Computed values

CaTiGa in P4/nmm, No. 129, keeping the CaScGa lattice
functional: DFT-r2SCAN
phonon-limited basal-plane resistivity at room temperature: 36.26 uOhm cm
c-axis resistivity due to electron-phonon scattering at room temperature: 75.24 uOhm cm
electron-phonon coupling strength λ: 0.196
300 K electron mean free path: 7.124 nm